First-principles data

With r2SCAN+rVV10, we obtain for monoclinic YNaK2Br6 [P2_1/c] an electron effective mass of 9.70 mₑ.

Calculations on Sc2NiPt2Zn [Ibam] with r2SCAN yield a bulk resistivity times mean free path along the axis where the product is largest of 41.4 ×10⁻¹⁶ Ω m².

With r2SCAN, we obtain for CoNi3 [P4/nmm] a stiffness coefficient c11 of 396 GPa, a stiffness coefficient c12 of 90.8 GPa, a stiffness coefficient c13 of 171 GPa, a stiffness coefficient c33 of 310 GPa, a stiffness coefficient c44 of 150 GPa and a stiffness coefficient c66 of 64.8 GPa.

With r2SCAN, we obtain for tetragonal AlTiFe2 [P4/mmm] a volume-specific absorption cross-section σ_abs/V of a small sphere in H₂O (400–700 nm) of 12 μm²/μm³ and a volume-specific absorption cross-section σ_abs/V of a small sphere in H₂O (700–1350 nm) of 5.8 μm²/μm³.